Simulation summary

one Cu interstitial in phosphorus-doped silica glass with one P per eight Si, charge state -1, EF at midgap, averaged over the lowest-energy site of each cell
functional: DD-PBE0 on r2SCAN geometries
remark: not checked against measurements; the glass is a bond-switching model
solution energy (against a free Cu atom): 0.52 eV

Ti5Si3 (space group P63/mcm, #193), Zn-for-Si substitution
functional: PBEsol on r2SCAN geometries
remark: not checked against measurements
solution energy (against bulk Zn and bulk Si): 1.98 eV

hydrogenated amorphous silicon carbonitride (SiCN:H) with 21% H (modelled as Si46N32C26H28), one HF molecule, at one cell's lowest site, centred 2.26 Å from the nearest atom of the undisturbed glass, closest contact H to N 1.64 Å
functional: PBE0-D3(BJ) on r2SCAN+rVV10 geometries
remark: not checked against measurements; the glass is a bond-switching model; for the intact gas, which may also react with the glass
solution energy (from the free gas, negative if bound): -0.61 eV

TiSi2 (space group Fddd, #70), Br at an interstitial site, energetically most favorable site, Br from gaseous Br2 dislodges Si and takes its place, 5 Ti and 10 Si around Br, host Si moved off regular sites
functional: r2SCAN meta-GGA
remark: not checked against measurements
solution energy (without zero-point energy): 3.94 eV
solution energy (with zero-point energy): 3.96 eV

Al3Sc (space group Pm-3m, #221), Cr-for-Al substitution, chemical potentials bounded by the elemental phases or spontaneous vacancy formation, competing compounds not considered
functional: PBEsol on r2SCAN geometries
remark: not checked against measurements
solution energy (Al-rich, Cr from bulk Cr): 1.25 eV
solution energy (Sc-rich, Cr from bulk Cr): 0.62 eV

non-crystalline HfSiO4, one Kr atom, energetically preferred site in one glass model, centered 2.77 Å from the nearest atom of the unperturbed network, closest approach Kr–O at 2.85 Å
functional: r2SCAN on r2SCAN+rVV10 geometries
remark: not checked against measurements; a learned potential made the glass
solution energy (from the free gas, negative if bound): 0.46 eV

Mo interstitial in a-GeSe2, charge state +1, EF at midgap, averaged over the lowest-energy site of each cell
functional: PBEsol on r2SCAN geometries
remark: not checked against measurements; a learned potential made the glass; the guest binds to a flaw of the glass in some cells; the glass settled further in some cells
solution energy (against bulk Mo): 0.24 eV
solution energy (against a free Mo atom): -6.88 eV

Ga interstitial in a-WN, optimized from starting points in the largest free-volume pockets, avg. over sites
functional: PBEsol on r2SCAN geometries
remark: not checked against measurements; a learned potential made the glass; the glass settled further at some sites
solution energy (against bulk Ga): 0.44 eV

Ni3Si (space group Pm-3m, #221), O at an interstitial site, most stable position, O coordination: 1 Si + 3 Ni, O precursor: H2O, by-product: H2
functional: RPBE on rescaled r2SCAN geometries
remark: not checked against measurements
solution energy (without zero-point energy): 3.64 eV
solution energy (with zero-point energy from r2SCAN): 3.46 eV

amorphous Si4O5N2, one Cl2 molecule, at one cell's lowest site, centred 2.42 Å from the nearest atom of the undisturbed glass, closest contact Cl to O 2.84 Å
functional: PBE0-D3(BJ) on r2SCAN+rVV10 geometries
remark: not checked against measurements; a learned potential made the glass; for the intact gas, which may also react with the glass
solution energy (from the free gas, negative if bound): -0.12 eV

densified amorphous SiO2, one HF molecule, at one cell's lowest site, centred 2.6 Å from the nearest atom of the undisturbed glass, closest contact H to O 1.85 Å
functional: PBE0-D3(BJ) on r2SCAN+rVV10 geometries
remark: not checked against measurements; the glass is a bond-switching model
solution energy (from the free gas, negative if bound): -0.32 eV

an extra Mg atom in amorphous SiO2 of low density, charge +2, Fermi level at mid-gap, mean over cells' lowest sites
functional: PBEsol on r2SCAN geometries
remark: not checked against measurements; the glass is a bond-switching model
solution energy (against bulk Mg): 0.29 eV
solution energy (against a free Mg atom): -1.42 eV

In interstitial in a-Al3O3N, charge state +3, EF at midgap, averaged over the lowest-energy site of each cell
functional: HSE06 on r2SCAN geometries
remark: not checked against measurements; a learned potential made the glass
solution energy (against a free In atom): -0.56 eV

an extra La atom in phosphosilicate glass with one P to eight Si, charge +1, Fermi level at mid-gap, mean over cells' lowest sites
functional: HSE06 on r2SCAN geometries
remark: not checked against measurements; the glass is a bond-switching model
solution energy (against a free La atom): -7.06 eV

WN (space group Pm-3m), Ni on N's site
functional: PBEsol on r2SCAN geometries
remark: not checked against measurements
solution energy (against bulk Ni and N2): 2.96 eV

V2N (space group P-31m), H trapped at a vacancy of N, the lowest of the inequivalent N sites, H next to 6 V, including the vacancy's formation, H taken from H2 gas, removed N referred to the pure element
functional: r2SCAN meta-GGA
remark: not checked against measurements
solution energy (without zero-point energy): 2.94 eV
solution energy (with zero-point energy): 2.99 eV

CuAl2 (space group I4/mcm, #140), Mn-for-Cu substitution, chemical potentials bounded by the elemental phases or spontaneous vacancy formation, competing compounds not considered
functional: PBEsol on r2SCAN geometries
remark: not checked against measurements
solution energy (Cu-rich, Mn from bulk Mn): 0.39 eV
solution energy (Al-rich, Mn from bulk Mn): -0.13 eV

Pt (space group Fm-3m, #225), Cl at an interstitial site, most favorable site, Cl 4-fold coordinated to Pt, μ_Cl referenced to HCl consumed and H2 formed
functional: r2SCAN+rVV10 on rescaled r2SCAN geometries
remark: not checked against measurements; run without spin, though r2SCAN would give the crystal moments; the small cell strains the interstitial, raising its energy
solution energy (without zero-point energy): 6.22 eV
solution energy (with zero-point energy from r2SCAN): 6.25 eV

an extra Mo atom in organosilicate glass (SiCOH) with one methyl group to three Si, charge 0, mean over cells' lowest sites
functional: r2SCAN meta-GGA
remark: not checked against measurements; the glass is a bond-switching model
solution energy (against bulk Mo): 4.82 eV
solution energy (against a free Mo atom): -0.80 eV

TiAl3 (space group I4/mmm, #139), F bound to the Al vacancy, symmetry-distinct Al site of lowest energy, 2 F–Ti and 2 F–Al contacts, vacancy creation included, F via conversion of HF to H2, elemental Al reservoir
functional: PBEsol on rescaled r2SCAN geometries
remark: not checked against measurements
solution energy (without zero-point energy): 2.26 eV
solution energy (with zero-point energy from r2SCAN): 2.19 eV

Cu interstitial in a-InGaZnO4, charge state +1, EF at midgap, averaged over the lowest-energy site of each cell
functional: DD-PBE0 on r2SCAN geometries
remark: not checked against measurements; a learned potential made the glass
solution energy (against a free Cu atom): -3.89 eV

non-crystalline Al2O3, one Ne atom, energetically preferred site in one glass model, centered 2.51 Å from the nearest atom of the unperturbed network, closest approach Ne–O at 2.60 Å
functional: r2SCAN+rVV10
remark: not checked against measurements; a learned potential made the glass
solution energy (from the free gas, negative if bound): 0.14 eV
zero-point correction to the solution energy: 0.03 eV

SiBCN glass (H atomic fraction 8%, model stoichiometry Si28B24N54C8H10), one CO2 molecule, energetically preferred site in one glass model, centered 3.12 Å from the nearest atom of the unperturbed network, closest approach O–H at 2.53 Å
functional: r2SCAN on r2SCAN+rVV10 geometries
remark: not checked against measurements; the glass is a bond-switching model; for the intact gas, which may also react with the glass
solution energy (from the free gas, negative if bound): -0.27 eV

Ru interstitial in a-Ta4N, optimized from starting points in the largest free-volume pockets, avg. over sites
functional: r2SCAN meta-GGA
remark: not checked against measurements; a learned potential made the glass
solution energy (against bulk Ru): -0.70 eV